Simulation summary

DFT (r2SCAN) predicts that AlGa₂N₂P (Imm2, orthorhombic) has a length of lattice vector a of 3.396 Å, a lattice parameter b of 10.14 Å, a lattice parameter c of 4.792 Å, a crystallographic density D_x of 4.538 g/cm3 and an average nearest-neighbor distance of 1.989 Å.
DFT (r2SCAN) gives CrNa₃I₆ (P3̄1c, trigonal) a heat of formation of -1.25 eV/atom.
RPA@PBEsol gives MnGe₂ (P4/mmm, tetragonal) (spins ferromagnetic) (remark: doubtful: it includes the strain energy of another functional's geometry) a heat of formation of -0.01 eV/atom.
MS2 predicts that CdPb3SSe3 (Imm2) (Imm2 order with 50% unlike pairs) (remark: doubtful: it includes the strain energy of another functional's geometry) has an energy per atom referenced to the Amm2 atomic arrangement of 8.907 meV atom⁻¹.